1. rhombohedral ScAlInGaO6 (space group R3): rVV10 formation energy referenced to the R3 phases of Sc2InGaO6 and Al2InGaO6 -3.669 meV per atom